Simulation summary

PBEsol gives monoclinic Ba3 P4 Tl2 [C2/c] a hole effective mass (harmonic mean over directions) of 0.305 m_0.

r2SCAN predicts that orthorhombic Cs2 Sr1 Te2 [Ibam] has a hole effective mass (harmonic mean over directions) of 1.124 m_0.

PBEsol gives monoclinic Al1 B1 Ga4 P4 Sb2 [Cm] (on the lattice of Ga4AlBAs4Sb2) a hole effective mass (harmonic mean over directions) of 0.121 m_0.

PBEsol predicts that TiWO5 [Pmc21] (remark: doubtful) has a hole effective mass (harmonic mean over directions) of 1.716 m_0.

MS1 predicts that tetragonal ordered PbMgSe0.5Te1.5 [P-4m2] has a hole effective mass (harmonic mean over directions) of 0.634 m_0.

PBEsol+D3(BJ) gives cubic perovskite CsCdF3 [Pm-3m] (remark: doubtful) a hole effective mass (harmonic mean over directions) of 0.992 m_0.

PBEsol gives brookite (TiO2) (+0.75% biaxial strain in the (001) plane) a hole effective mass (harmonic mean over directions) of 1.494 m_0, an energy difference ΔE with respect to the unstrained lattice of 0.997 meV/atom and an average in-plane normal stress (+ tensile, − compressive) of 2.295 GPa. In the lab, unstrained TiO2 (anatase, I41/amd) shows a hole mass of 0.8 m_e (298 K).

r2SCAN gives triclinic S3 Sr2 [P-1] (remark: doubtful) a hole effective mass (harmonic mean over directions) of 1.096 m_0.

r2SCAN gives triclinic ordered NiBr0.5Cl1.5 [P-1] (P-1 order with 50% unlike pairs) (remark: doubtful) a hole effective mass (harmonic mean over directions) of 3.333 m_0.

r2SCAN gives monoclinic Hf2 N2 O1 [C2/m] (-2% biaxial strain in the (001) plane) a hole effective mass (harmonic mean over directions) of 0.925 m_0, an energy difference ΔE with respect to the unstrained lattice of 13.86 meV/atom and an average in-plane normal stress (+ tensile, − compressive) of -9.466 GPa.

PBEsol predicts that orthorhombic Ba1 La2 Mg1 O5 [Immm] (remark: doubtful) has a hole effective mass (harmonic mean over directions) of 2.057 m_0.

r2SCAN+D3(BJ) gives Br3F [Cmc21] a hole effective mass (harmonic mean over directions) of 2.303 m_0.